Compound; System; Method; Remark; Log10 of the uptake rate on Ru(0001) over that on TiO2 (150 °C)
clean Ru(0001) vs. amorphous TiO2 with 4.1 OH/nm²; "initial uptake of bis(ethylcyclopentadienyl)ruthenium after the inhibitor acetylacetone (enol) (100 Pa; a full layer wherever it stays), P_prec = 10 Pa"; transition-state theory on r2SCAN+rVV10 (no better than guessing on published processes); "this method missed its lab check on sticking probabilities; first steps on ideal surfaces, not a film's selectivity; one patch of a glass that a learned potential made; this approach missed its lab check on selectivity; uptake on Ru(0001) is rough"; 27.7